Simulation summary

compound  method  remark  result
substitutional Mo at the W site in a freestanding 2H-WSe<sub>2</sub> monolayer under a tensile biaxial strain of 2%  r2SCAN+rVV10  -  q at E<sub>F</sub> = E<sub>VBM</sub> + E<sub>g</sub>/2 0.00 e
Mn_Mo with adjacent adsorbed H in monolayer 2H-MoTe<sub>2</sub> without substrate  r2SCAN+rVV10  -  q at E<sub>F</sub> = E<sub>VBM</sub> + E<sub>g</sub>/2 0.00 e
adjacent Fe-on-Mo and O-on-S substitution pair in suspended monolayer 2H-MoS<sub>2</sub>  dielectric-dependent range-separated hybrid r2SCAN  a charge is only barely stable  q at E<sub>F</sub> = E<sub>VBM</sub> + E<sub>g</sub>/2 0.00 e; highest accessible stable charge state q 1 e; stable charge state, min. -2 e